Within r²SCAN+rVV10, the reaction Al(TMEDA)* + 3 F* → AlF3(TMEDA)(g) (TMEDA = tetramethylethylenediamine) at the added Al atom (originally bonded to 5 F) on α-AlF3(01-12) with one added AlF3 unit (1.92 nm² cell) (remark: not checked against measurements) is found to have an E_des(etch product) of 3.98 eV.